Simulation summary

Cu in Fm-3m, solute Ru on the (100) surface, unreconstructed vicinal (9 -1 1) surface, steps along [011], terrace width 11.4 Å, one Ru per 7.6 Å of step length, Ru substituting for a surface-layer Cu atom in the middle of the terrace by RPBE on rescaled PBEsol geometries (remark: relaxed with another moment than this method's) → magnetic moment of Ru 1.2 μB